DFT results

formula  symmetry  functional  result
LiSrGaN2  C2/m  HSE06  theoretical band gap 3.2 eV
Zr3V4Fe2  No. 2  r2SCAN  bulk modulus 120 GPa